Calculated properties

a-HfO2 slab with 6.7 surface OH per nm², reaction O-H* + CoCp2 → O-Co(C5H5)* + CpH (CoCp2 = bis(cyclopentadienyl)cobalt), in-plane cell area 1.19 nm², pressure of the gas 10 Pa by transition-state theory on HSE06-D3(BJ)//r2SCAN+rVV10 (remark: r2SCAN+rVV10 missed its lab check on sticking probabilities; a spin crossing wasn't calculated; its electronic state is in doubt; one patch of a glass that a learned potential made) => Arrhenius activation energy Ea with the adsorbed state as initial state, T = 250 °C 1.52 eV, common logarithm of the forward reaction rate coefficient (per second, from the adsorbed state) at 250 °C -2.4, log10(k_rev/s⁻¹) at 250 °C 7.7, base-10 logarithm of the reactive sticking coefficient, 250 °C -8.2
amorphous SiO2 with 4.1 OH per nm², carrying the product of O-H* + CoCp(CO)2 → O-Co(CO)2* + CpH, reaction Co(CO)2* + H2 → CoH(CO)2* + H* (with that H on an atom that held the fragment), 1.45 nm² cell by optB88-vdW//r2SCAN+rVV10 (remark: not checked against measurements; a higher saddle may lie on the way; a lower path may exist; one patch of a glass that a learned potential made; other bonds change too; the precursor's own reaction is doubtful; the slab has a lower form) => energy barrier with respect to the adsorbed state 0.79 eV, ETS relative to the separated reactants 0.73 eV
clean TiN (100) facet, full inhibitor layer of benzaldehyde (bound by benzaldehyde → benzaldehyde*), 1.78 nm² supercell, coverage of 2.2 molecules/nm² by r2SCAN+rVV10 (remark: some of the full layer's molecules are radicals) => largest pinhole diameter after desorption of the least strongly bound molecule 6.0 Å, fractional surface coverage by the molecules' van der Waals spheres 0.89, largest pinhole diameter 1.1 Å, mean vertical distance from the surface to the molecules' topmost atoms 3.6 Å
amorphous MoO3 with an OH density of 4.1 nm⁻², as a model of native Mo oxide, H2O adsorbed on a full inhibitor layer of bis(dimethylamino)dimethylsilane (bound by SiMe2(NMe2)2 + H* → SiC4H12N* + C2H7N; 2.0 per nm²), 1.46 nm² supercell by r2SCAN+rVV10 (remark: this method missed its lab check on layers' densities and losses; one patch of a glass that a learned potential made) => energy of molecular adsorption, with negative values meaning bound -0.90 eV
clean Ru(0001), reaction Ru(acac)3 → Ru(acac)2* + acac* (Ru(acac)3 = tris(acetylacetonato)ruthenium) at a full inhibitor layer of (dimethylamino)trimethylsilane (bound by SiMe3(NMe2) → SiC5H14N* + ½ H2; 1.9 per nm²), less one molecule per cell,, in-plane cell area 1.57 nm², pressure of the gas 10 Pa by transition-state theory on optB88-vdW//r2SCAN+rVV10 (remark: not checked against measurements; the product can fall back, so it assumes a further step that takes 1 s; with estimated vibrations) => log10 of the net rate per site in s⁻¹ at 150 °C, ignoring competing reactions 3.6, log10 of the net rate per site in s⁻¹ at 250 °C, ignoring competing reactions 1.6, log10 of the net rate per site in s⁻¹ at 350 °C, ignoring competing reactions -0.5
clean W(110), reaction MoO2Br2 → MoO2Br* + Br* at a full inhibitor layer of (dimethylamino)trimethylsilane (bound by SiMe3(NMe2) → SiC5H14N* + ½ H2; 2.0 per nm²), 1.48 nm² supercell by r2SCAN+rVV10 => Mo–Br distance between the reacting atoms in the transition state 3.12 Å, Mo–W distance between the reacting atoms in the transition state 2.91 Å, Br–W distance between the reacting atoms in the transition state 2.69 Å
Cu2O(100) surface with 5.6 bridging OH per nm² (a model of copper's native oxide), on which O-H* + MoO2Br2 has given O-MoO2Br* + HBr, carrying that product, reaction MoO2Br* + H2 → MoHO2* + HBr, in-plane cell area 1.43 nm², pressure of the gas 10 Pa by transition-state theory on optB88-vdW//r2SCAN+rVV10 (remark: not checked against measurements) => log10 of the net rate per site in s⁻¹ at 150 °C, ignoring competing reactions -13.9, log10 of the net rate per site in s⁻¹ at 250 °C, ignoring competing reactions -10.7, log10 of the net rate per site in s⁻¹ at 350 °C, ignoring competing reactions -8.6, log10 of the net rate per site in s⁻¹ at 450 °C, ignoring competing reactions -7.0
amorphous Si3N4 film surface with NH2 and NH site densities of 4.3 and 4.3 nm⁻², respectively, reaction [C9H21NO3Si]H* + Ru(EtCp)2 → [C9H21NO3Si]Ru(EtCp)* + EtCpH (Ru(EtCp)2 = bis(ethylcyclopentadienyl)ruthenium) at a full inhibitor layer of (3-aminopropyl)triethoxysilane (bound by APTES → SiC9H22NO3* + H*; 1.7 per nm²), in-plane cell area 1.16 nm², pressure of the gas 10 Pa by transition-state theory on optB88-vdW//r2SCAN+rVV10 (remark: not checked against measurements; a spectator ligand has slipped on or left its metal; an unconfirmed saddle; its edge-sharing tetrahedra may be unusually reactive; one patch of a glass that a learned potential made; the reference layer relaxed to a lower form; the slab has a lower form; with estimated vibrations) => common logarithm of the forward reaction rate coefficient (per second, from the adsorbed state) at 250 °C -19.7